Formula & Symmetry & Case & Method & Remark & Result \\
\hline
cobalt & P6_3/mmc & cleavage fracture on a (0001) plane decorated with Si_Co substitutional defects, 4.78 Si atoms/nm² (1 per 4 primitive surface cells), charge-neutral supercell, cleaved between atomic layers 1.98 Å apart & r²SCAN on rescaled PBEsol geometries & not checked against measurements & change in the work of rigid separation from the pure host value, per silicon atom -0.72 eV; ideal cleavage strength (rigid separation, estimated at the opening where the PBEsol stress peaks) 31.3 GPa; relative shift of the maximum traction from the pure-crystal value, estimated at the opening of maximum traction in PBEsol -9.9 % \\
copper & Fm-3m & cleavage fracture on a (111) plane decorated with Si_Cu substitutional defects, 4.52 Si atoms/nm² (1 per 4 primitive surface cells), charge-neutral supercell, cleaved between atomic layers 2.06 Å apart & PBEsol on rescaled r²SCAN geometries & not checked against measurements & change in the work of rigid separation from the pure host value, per silicon atom -0.42 eV; peak cohesive stress in unrelaxed cleavage, approximated by the stress at r2SCAN's peak-stress opening 22.4 GPa; relative change in maximum cleavage stress with respect to the pristine crystal, estimated at the separation where the r²SCAN traction peaks -5.6 % \\
rhodium metal & Fm-3m & cleavage fracture on a (111) plane decorated with Si_Rh substitutional defects, 4.0 Si atoms/nm² (1 per 4 primitive surface cells), charge-neutral supercell, cleaved between atomic layers 2.19 Å apart & r²SCAN+rVV10 on r²SCAN geometries & not checked against measurements & change in the work of rigid separation from the pure host value, per silicon atom -0.43 eV; peak cohesive stress in unrelaxed cleavage, approximated by the stress at r2SCAN's peak-stress opening 35.6 GPa; relative change in maximum cleavage stress with respect to the pristine crystal, estimated at the separation where the r²SCAN traction peaks -4.1 % \\
aluminum & Fm-3m & cleavage fracture on a (111) plane decorated with Si_Al substitutional defects, 3.63 Si atoms/nm² (1 per 4 primitive surface cells), charge-neutral supercell, cleaved between atomic layers 2.30 Å apart & RPBE on rescaled r²SCAN geometries & not checked against measurements & change in the work of rigid separation from the pure host value, per silicon atom -0.08 eV; peak cohesive stress in unrelaxed cleavage, approximated by the stress at r2SCAN's peak-stress opening 10.7 GPa; relative change in maximum cleavage stress with respect to the pristine crystal, estimated at the separation where the r²SCAN traction peaks -0.8 % \\
ruthenium metal & P6_3/mmc & cleavage fracture on a (0001) plane decorated with Si_Ru substitutional defects, 3.95 Si atoms/nm² (1 per 4 primitive surface cells), charge-neutral supercell, cleaved between atomic layers 2.13 Å apart & r2SCAN meta-GGA & not checked against measurements & change in the work of rigid separation from the pure host value, per silicon atom -1.15 eV; critical cleavage stress σc for rigid separation 36.5 GPa; relative change in peak traction with respect to the pure crystal -7.9 % \\